formula; space group; functional; density of states within about 0.4 eV of the Fermi level [states/eV per atom]
Ru6Ge2Si; P-62m; DFT (PBEsol); 1.181